DFT results

At the r2SCAN level, a 2D sheet of ZrSeHI (two layers, parallel, Se over Zr) (remark: doubtful) shows an E_vac − E_CBM of 2.57 eV. According to LDA, Ti2C (Fd-3m) has a computed band-gap energy of 0.00 eV. According to mBJ, perovskite KZnF3 has a computed band-gap energy of 6.82 eV. According to RPA@r2SCAN, HfZrFeNi (Amm2) has a ΔE_f of -0.24 eV atom⁻¹.